Calculated properties

Calculations on the (211) surface of Au (Im-3m) (ending in Au over Au) with DFT (r2SCAN) yield a surface energy of 0.9 J/m². Measurements on Au (Fm-3m) find a mean surface energy of 1.41 J/m² (at melting point, in vacuum, zero creep).
Calculations on the orthorhombic Ba1 Si1 Sr1(101) surface (Pnma) (Ba-terminated, with Si beneath) with DFT (r2SCAN) yield a surface energy of 0.6 J/m².
With r²SCAN+rVV10, we obtain for a (001)-oriented surface of monoclinic diselenium pentoxide (Se2O5) (P21/c) (O-terminated, with O and Se beneath) a surface energy of 0.2 J/m².
With DFT (r2SCAN), we obtain for the B2 YRh(100) surface (Pm-3m) (terminated by a half-occupied layer of Y, with Rh beneath) a surface energy of 1.8 J/m².
Calculations on the (001) surface of Ba2LaTaO6 (C2/m) (ending in half a plane of La over O) with DFT (r2SCAN) yield a surface energy of 1.3 J/m².
With DFT (r2SCAN), we obtain for the rhombohedral Bi6 Ir1 O12(10-11) surface (R-3) (terminated by a half-occupied layer of BiO, with a half-occupied layer of O, a half-occupied layer of O, a half-occupied layer of BiO and BiO beneath) a surface energy of 0.6 J/m².
With DFT (r2SCAN), we obtain for the hexagonal Ca1 Sn1 Zn1(11-24) surface (P63/mmc) (Ca1 Sn1 Zn1-terminated, with Ca1 Sn1 Zn1 beneath) a surface energy of 0.8 J/m².
Calculations on a (110)-oriented surface of orthorhombic copper(II) selenide (CuSe) (Cmcm) (Cu-terminated, with 2 Cu beneath) with DFT (r2SCAN) yield a surface energy of 0.3 J/m².